DFT results

| Crystal | Case | Method | Remark | ΔE_des of the gaseous product [eV] |
|---|---|---|---|---|
| amorphous SiO2 (4.1 OH/nm²) | etch step (*O)3Si(OH) + HF(g) + H2O(g) → (*O)2SiF(OH) + *OH + H2O(g) (HF breaking the Si-O back bond, with H2O as the proton's relay), reactant-state bonds at one Si centre: r(Si–O) = 1.59/1.61/1.64/1.65 Å, cell area = 1.45 nm² | RPBE//r2SCAN+rVV10 | not checked against measurements; a better way to the gas may need less; one patch of a glass that a learned potential made; one site of one small amorphous model; the surface is metastable, as it has a lower form | 0.33 |
| Si(100)-(2×1) bearing one H and one OH per dimer, with the OH groups lined up along one side of the row | etch step (*Si)2(*SiH)Si(OH) + H2O(g) + H2O(g) → (*Si)(*SiH)Si(OH)2 + *SiH + H2O(g) (H2O breaking the Si-Si back bond, with a second H2O as the proton's relay), 1.18 nm² surface cell | rev-vdW-DF2//r2SCAN+rVV10 | not checked against measurements; a better way to the gas may need less | 0.50 |